Calculated properties

With PBEsol on HSE06 geometries, we obtain for a defect pair of an oxygen substitutional on arsenic and a gallium-on-arsenic antisite in zinc-blende GaAs (charge 0, spin 1/2, about C1 symmetry, nucleus: Ga with 4 Ga at 2.37 to 2.50 Å, part of the defect and with the most spin) (remark: the isotropic part lacks core polarization) an isotropic hf interaction constant a of ⁶⁹Ga of -5.15 MHz and a dipolar hyperfine coupling T(⁶⁹Ga) (A∥ = A$_{iso}$ + 2T) of 62.7 MHz.
With HSE06, we obtain for Br on O's site in beta-Ga2O3 (C2/m) (charge +2, spin 1/2, on the O site with 3 Ga at a mean 1.91 Å, about C1 symmetry, nucleus: Ga with 5 O at 1.90 to 2.05 Å and 1 Br at 2.64 Å, 4.91 Å from the atom with the most spin) (remark: this charge is never the stable one; the isotropic part lacks core polarization) an isotropic hf interaction constant a of ⁶⁹Ga of -20.9 MHz and a dipolar hyperfine coupling T(⁶⁹Ga) (A∥ = A$_{iso}$ + 2T) of 3.42 MHz.
With r2SCAN on HSE06 geometries, we obtain for Cr on Ga's site in zinc-blende GaP (F-43m) (charge -2, spin 5/2, about Td symmetry, nucleus: Ga with 4 P at 2.31 to 2.38 Å, 3.83 Å from the atom with the most spin, mean of 12 alike) (remark: the isotropic part lacks core polarization; in a test radical the isotropic part was over 25% off the all-electron value) an isotropic hf interaction constant a of ⁶⁹Ga of 40.4 MHz and a dipolar hyperfine coupling T(⁶⁹Ga) (A∥ = A$_{iso}$ + 2T) of 0.69 MHz.
Calculations on a defect pair of a magnesium substitutional on gallium and a boron substitutional on gallium in hexagonal GaN (charge 0, spin 1/2, about C1 symmetry, nucleus: Ga with 4 N at 1.93 to 1.96 Å, 3.5 Å from the atom with the most spin) with HSE06 (remark: the isotropic part lacks core polarization) yield an isotropic hf interaction constant a of ⁶⁹Ga of -9.50 MHz and a dipolar hyperfine coupling T(⁶⁹Ga) (A∥ = A$_{iso}$ + 2T) of 0.48 MHz.
With r2SCAN on HSE06 geometries, we obtain for a defect pair of an indium substitutional on tin and a gallium substitutional on tin in rutile SnO$_2$ (No. 136) (charge -1, spin 1/2, about Cs symmetry, nucleus: Ga with 6 O at 1.91 to 2.13 Å, part of the defect, 2.13 Å from the atom with the most spin) (remark: the isotropic part lacks core polarization; in a test radical the isotropic part was over 25% off the all-electron value) an isotropic hf interaction constant a of ⁶⁹Ga of -39.9 MHz and a dipolar hyperfine coupling T(⁶⁹Ga) (A∥ = A$_{iso}$ + 2T) of 0.45 MHz.
Calculations on an oxygen monovacancy in InGaZnO$_4$ (No. 10) (Ga and Zn ordered in rows, charge +1, spin 1/2, on the O site with 3 In and 1 Zn at a mean 2.12 Å, about Cs symmetry, nucleus: Ga with 5 O at 1.86 to 2.13 Å, 3.59 Å from the atom with the most spin, mean of 2 alike) with HSE06 (remark: this charge is never the stable one; the isotropic part lacks core polarization) yield an isotropic hf interaction constant a of ⁶⁹Ga of 50.3 MHz and a dipolar hyperfine coupling T(⁶⁹Ga) (A∥ = A$_{iso}$ + 2T) of 1.39 MHz.
Calculations on a defect pair of a gallium substitutional on hafnium and an aluminum substitutional on zirconium in ordered Hf$_{0.5}$Zr$_{0.5}$O$_2$ (No. 7) (polar orthorhombic phase, Hf and Zr in alternate (001) planes, charge -1, spin 1/2, about C1 symmetry, nucleus: Ga with 5 O at 1.92 to 2.12 Å, part of the defect, 2.31 Å from the atom with the most spin) with HSE06 (remark: this charge is never the stable one; the isotropic part lacks core polarization) yield an isotropic hf interaction constant a of ⁶⁹Ga of -22.3 MHz and a dipolar hyperfine coupling T(⁶⁹Ga) (A∥ = A$_{iso}$ + 2T) of -0.25 MHz.